{"compound": "ordered GeSe0.25S0.75", "space_group": "P-1", "system": "temperature: 300 K", "method": "r2SCAN+rVV10", "phononic part of the thermal conductivity [W/mK]": 4.1, "isotopically pure κph [W/mK]": 4.2, "polycrystalline lattice thermal conductivity (100 nm grain size) [W/mK]": 2.9, "thermal diffusivity α (lattice only) [mm²/s]": 2.3, "CV [MJ/(m³ K)]": 1.78, "anharmonic phonon line width in % of frequency (heat-capacity-weighted average)": 1.2}
{"compound": "FeTa2S6", "space_group": "Cm", "system": "at 300 K", "method": "r2SCAN+rVV10", "phononic part of the thermal conductivity [W/mK]": 23, "isotopically pure κph [W/mK]": 23, "polycrystalline lattice thermal conductivity (100 nm grain size) [W/mK]": 8.6, "thermal diffusivity α (lattice only) [mm²/s]": 12, "CV [MJ/(m³ K)]": 1.94, "anharmonic phonon line width in % of frequency (heat-capacity-weighted average)": 0.53}
{"compound": "AgInSiSe4", "space_group": "I-4", "system": "temperature: 300 K", "method": "r2SCAN+rVV10", "κph ∥ a [W/mK]": 1.4, "LTC along the b-axis [W/mK]": 1.4, "κL along c [W/mK]": 1.6}
{"compound": "ReAlGe", "space_group": "I4mm", "system": "temperature: 300 K", "method": "r²SCAN", "κph ∥ a [W/mK]": 22, "LTC along the b-axis [W/mK]": 22, "κL along c [W/mK]": 18}
{"compound": "GdY3O6", "space_group": "C2", "system": "at 600 K", "method": "r²SCAN", "κph ∥ a [W/mK]": 4.7, "LTC along the b-axis [W/mK]": 4.9, "κL along c [W/mK]": 4.8}
{"compound": "CsHoZnSe3", "space_group": "Cmcm", "system": "at 600 K", "method": "r2SCAN+rVV10", "κph ∥ a [W/mK]": 1.2, "LTC along the b-axis [W/mK]": 0.35, "κL along c [W/mK]": 0.74}
{"compound": "BaSrCa2Te4", "space_group": "P2/m", "system": "at 600 K", "method": "r2SCAN+rVV10", "κph ∥ a [W/mK]": 2.3, "LTC along the b-axis [W/mK]": 2.4, "κL along c [W/mK]": 2.3}
{"compound": "SnP2S6", "space_group": "R3", "system": "temperature: 600 K", "method": "r2SCAN+rVV10", "phononic part of the thermal conductivity [W/mK]": 2.6, "isotopically pure κph [W/mK]": 2.6, "polycrystalline lattice thermal conductivity (100 nm grain size) [W/mK]": 1.8, "thermal diffusivity α (lattice only) [mm²/s]": 1.5, "CV [MJ/(m³ K)]": 1.75, "anharmonic phonon line width in % of frequency (heat-capacity-weighted average)": 2.9}
{"compound": "moganite (SiO2)", "system": "temperature: 600 K", "method": "r²SCAN", "phononic part of the thermal conductivity [W/mK]": 3.2, "isotopically pure κph [W/mK]": 3.2, "polycrystalline lattice thermal conductivity (100 nm grain size) [W/mK]": 2.9, "thermal diffusivity α (lattice only) [mm²/s]": 1.2, "CV [MJ/(m³ K)]": 2.72, "anharmonic phonon line width in % of frequency (heat-capacity-weighted average)": 4.2}
{"compound": "Nd2Te3", "space_group": "Pnma", "system": "temperature: 600 K", "method": "r2SCAN+rVV10", "κph ∥ a [W/mK]": 0.99, "LTC along the b-axis [W/mK]": 1.3, "κL along c [W/mK]": 0.82}
{"compound": "Sr6ZrO8", "space_group": "Fm-3m", "system": "at 300 K", "method": "r²SCAN", "phononic part of the thermal conductivity [W/mK]": 4.8, "isotopically pure κph [W/mK]": 4.8, "polycrystalline lattice thermal conductivity (100 nm grain size) [W/mK]": 3.0, "thermal diffusivity α (lattice only) [mm²/s]": 2.3, "CV [MJ/(m³ K)]": 2.06, "anharmonic phonon line width in % of frequency (heat-capacity-weighted average)": 2.9}
{"compound": "L10 MnIr", "space_group": "P4/mmm", "system": "temperature: 600 K", "method": "r²SCAN", "remark": "metallic, and in good metals electrons carry most of the heat; by PBEsol, their part is 78 W/(m K) at 300 K; the lattice part leaves out scattering by electrons, so may be too high", "phononic part of the thermal conductivity [W/mK]": 8.0, "isotopically pure κph [W/mK]": 8.0, "polycrystalline lattice thermal conductivity (100 nm grain size) [W/mK]": 6.0, "thermal diffusivity α (lattice only) [mm²/s]": 2.7, "CV [MJ/(m³ K)]": 3.00, "anharmonic phonon line width in % of frequency (heat-capacity-weighted average)": 1.7}